With HSE06@PBE, we obtain for rhombohedral ordered Na0.5Li0.5Ta0.5Nb0.5O3 (R3) a computed smallest direct gap of 5.225 eV.